Computed values

the step in which adsorbed Ru(OH)F₄ and adsorbed H react to give adsorbed RuF₄ and adsorbed H₂O on Ru(0001) was studied in rev-vdW-DF2 (remark: the saddle is only one stage's, and another may be higher; DFT didn't follow the whole path), where its Ru-O bond length in the transition state (breaking bond) equals 2.05 Å, its O–H distance in the transition state, forming bond equals 1.28 Å, its ν‡ (magnitude of the imaginary frequency, fixed slab) equals 1268 cm⁻¹, its net charge on the adsorbate at the saddle point (Bader partitioning) equals -1.19 e and its zero-point energy contribution to the forward activation barrier equals -0.10 eV. Within rev-vdW-DF2, RuO* dissociation to Ru* and O* on the Al-terminated RuAl(100) surface (remark: the program warned about an electronic state) is found to have a Ru-O bond length in the transition state (breaking bond) of 2.67 Å, a ν‡ (magnitude of the imaginary frequency, fixed slab) of 134 cm⁻¹, a net charge on the adsorbate at the saddle point (Bader partitioning) of -3.16 e and a zero-point energy contribution to the forward activation barrier of -0.03 eV.